First-principles data

Q: What does GGA-PBEsol give for BeGeCTe in I212121 (uniaxially strained by -0.8% along [100])?
A: The atomic volume is 17 A^3/atom.

Q: What does r²SCAN give for Cd6PAs3 in R-3m?
A: The formation enthalpy is 0.0 eV/atom.

Task: estimate the GGA-PBE result for Al4PAs2Sb in Pmm2.
Answer: B0 65 GPa

Task: estimate the GGA-PBEsol result for YSc2AlN4 in Cm (Cm-ordered, unlike-pair fraction 46%).
Answer: length of lattice vector a 10.51 Å, unit-cell edge length b 3.165 Å, unit cell dimension c 5.533 Å, density ρ 4.787 g/cc and mean nearest-neighbor separation 2.177 Å

Q: What does GGA-PBEsol give for BaTi2O5 (barium dititanate) in C2 ((100)-plane biaxial strain: -1.2%)?
A: The largest Ti–ligand distance in the first coordination shell is 2.149 Å and the lattice strain Δd/d0 of the (100) planes is 0.888 %.

Task: estimate the PET-MAD-S 1.6+D3(BJ) (machine-learned potential) result for Al2Ga4P3As3 in P1 (uniaxially strained by -2% along [010]).
Answer: strain energy 3.089 meV/atom and axial stress under uniaxial loading (tensile positive) -2.330 GPa

Task: estimate the r²SCAN result for LiNb2O5 in Cmcm.
Answer: electronic density of states near the Fermi level (within about 0.4 eV) 0.201 states/eV per atom

Q: What does GGA-PBEsol give for GaAlO3 in R32 (strained +4.5% in shear between [11-20] and [1-100])?
A: The mean nearest-neighbor separation is 1.877 Å, the min. O–1NN distance is 1.845 Å and the largest O–ligand distance in the first coordination shell is 2.112 Å.

Task: estimate the DFT-LDA result for ZrPt3Si3Ge in Pm (under 12 GPa pressure).
Answer: electronic density of states near the Fermi level (within about 0.2 eV) 0.385 states/eV per atom

Q: What does GGA-PBE give for ZrSi2O6 in C222 ((010)-plane biaxial strain: +3%)?
A: The calculated min. direct gap is 5.050 eV.

Task: estimate the GGA-PBE result for Al6P2NAs3 in P31m (remark: without LO-TO splitting).
Answer: highest optical phonon frequency at Γ 573 1/cm

Q: What does GGA-PBE give for Sc3Tl in Pm-3m (remark: without LO-TO splitting)?
A: The highest optical phonon frequency at Γ is 218 1/cm.

Task: estimate the GGA-PBE result for Cd6As3Bi in R-3m (remark: doubtful: it includes the strain energy of another functional's geometry).
Answer: formation enthalpy 0.1 eV/atom

Task: estimate the r²SCAN result for Zn2InAlO5 in P63/mmc ((0001)-plane biaxial strain: +2%).
Answer: length of lattice vector a 3.314 Å, unit cell dimension c 21.97 Å, density ρ 5.602 g/cc, mean nearest-neighbor separation 1.947 Å, min. Al–1NN distance 1.860 Å and largest Al–ligand distance in the first coordination shell 1.914 Å
Experiment gives unstrained Zn2InAlO5 ((1,2)-type, P63/mmc) a = 3.295, c = 22.56 Å.

Q: What does DFT-LDA give for Pd4Au3Ag2In3 in P-3m1 (under 6 GPa pressure)?
A: The electronic density of states near the Fermi level (within about 0.4 eV) is 0.331 states/eV per atom.

Task: estimate the rSCAN result for NbWS2Se2 in Pm (remark: doubtful: it includes the strain energy of another functional's geometry).
Answer: formation enthalpy -0.9 eV/atom

Q: What does GGA-PBE give for CsGeI2Br in Pmmm?
A: The atomic volume is 41 A^3/atom.

Q: What does GGA-PBE give for CdZnSn2O6 in R3?
A: The density ρ is 6.665 g/cc, the mean nearest-neighbor separation is 2.088 Å, the length of lattice vector a is 5.478 Å, the unit cell dimension c is 14.70 Å and the Cd-site bond length averaged over the 6 nearest neighbours is 2.367 Å.

Task: estimate the PET-OMat-S+D3(BJ) (machine-learned potential) result for beta-yttrium disilicate (remark: without LO-TO splitting).
Answer: highest optical phonon frequency at Γ 1065 1/cm

Task: estimate the GGA-PBEsol result for an ultrathin sheet of C (carbon) (isotropic in-plane strain of +2.4%) (remark: without LO-TO splitting).
Answer: highest optical phonon frequency at Γ 1444 1/cm

Task: estimate the GGA-PBE result for Hf2CoIr3Si4 in C222.
Answer: electronic density of states near the Fermi level (within about 0.2 eV) 0.421 states/eV per atom

Task: estimate the GGA-PBEsol result for Sn2SbBr in P-6m2.
Answer: calculated band gap 0.0 eV

Task: estimate the r²SCAN result for Cs2HgSe2 in Pbam.
Answer: harmonic mean of the directional hole effective masses 2.887 m_0

Q: What does DFT-LDA give for Hg2STe in P3m1?
A: The atomic volume is 28 A^3/atom.

Task: estimate the WC result for YPt2Si2 in P4/nmm.
Answer: atomic volume 17 A^3/atom

Q: What does Stillinger-Weber (force field) give for Cd3Zn5S5Se3 in Cm?
A: The lowest optical phonon frequency at Γ (imaginary shown as negative) is 58.24 1/cm.

Task: estimate the EAM (force field) result for CoCuAl in Pm.
Answer: lowest optical phonon frequency at Γ (imaginary shown as negative) -68.56 1/cm

Task: estimate the GGA-PBEsol result for Sr2MnFeO6 in P4/mmm.
Answer: total magnetic moment per atom 0.7 Bohr magnetons per atom

Q: What does DFT-LDA give for ScGaAl2N4 in Pm (remark: doubtful)?
A: The harmonic mean of the directional hole effective masses is 3.892 m_0.

Q: What does DFT-LDA give for In2AlSbAs2 in I-4m2?
A: The atomic volume is 28 A^3/atom.

Q: What does GGA-PBEsol give for wurtzite CdTe in P63mc (+1.5% uniaxial strain along [1-100])?
A: The strain energy is 0.897 meV/atom and the axial stress under uniaxial loading (tensile positive) is 0.611 GPa.

Q: What does GGA-PBE give for titanium dioxide (anatase) (under 4 GPa pressure)?
A: The εs is 52.
In the lab, TiO2 (anatase, I41/amd) at ambient pressure shows a static permittivity of 30.